Computed values

Formula; Space group; System; Method; Remark; Result
gadolinium aluminate perovskite; -; silicon at the aluminum position (SiAl), 1/8 substitution; SevenNet-l3i5 (machine-learned potential); -; ΔE_sub 2.44 eV
PtSi2Zr; Cmcm; arsenic at the silicon position (AsSi) (3-fold site), 1/36 substitution; SOGGA; doubtful: it includes the strain energy of another functional's geometry; ΔE_sub 0.96 eV
SnTi2; P63/mmc; -; r²SCAN+rVV10; -; electronic density of states near the Fermi level (within about 0.4 eV) 0.758 states/eV per atom
Al2B2Ru3; Cmmm; -; vdW-DF3-opt2; doubtful: it includes the strain energy of another functional's geometry; E_form -0.45 eV/atom
GdTaO4; P2/c; (010) surface, 5.5 Å film; DFT-HSE06; -; maximum local spin moment 6.918 μB
Cs3S2Se2Ta; Fmm2; -; DFT-PBEsol; doubtful; directionally averaged hole effective mass (harmonic mean) 2.201 mₑ
Cu2Hf2Pd; P4/mbm; -; SevenNet-0 (machine-learned potential); -; V/N 16.5 Å3/atom
Ba2S5Si; Cm; -; DFT-PBEsol; -; E_form -1.39 eV/atom
Ga3B5N4As4; Cm; neutral Ga-on-As antisite (site 3 of 4), 32-atom cell; rMS-RPBEl; -; electronic density of states near the Fermi level (within about 0.4 eV) 0.093 states/eV per atom
RuTi2Zn; P4/mmm; nickel at the zinc position (NiZn), 1/8 substitution; DFT-r2SCAN; -; "unit-cell edge length a 3.085 Å; c 6.179 Å; doped-site bond distance d_avg, averaged over the 8 nearest neighbours 2.666 Å; relative change in volume per atom -0.793 %"
Mo2Sb3; C2/m; -; SOGGA; doubtful: the average over energy may be far from the value at the Fermi level itself, and can even change the other way; electronic density of states near the Fermi level (within about 0.4 eV) 0.499 states/eV per atom
Ca3RhCu; Pmmn; (001) surface, 12.9 Å film; DFT-PBEsol; -; work function 3.31 eV
AlLaZn; C2/m; neutral interstitial carbon atom (C_i), calculated in a cell of 24 atoms; TM; -; electronic density of states near the Fermi level (within about 0.4 eV) 0.552 states/eV per atom
orthorhombic lithium indium sulfide; -; (1 0 0) facet, slab thickness = 13.8 Å; DFT (LDA); -; IP 6.12 eV
BaCuSr2; R-3m; (11-20) facet, slab thickness = 10.9 Å; MS1; -; electronic density of states near the Fermi level (within about 0.2 eV) 1.313 states/eV per atom
Ge2Bi2Se5; Cm; -; DFT-HSE06; -; calculated band-gap energy 0.64 eV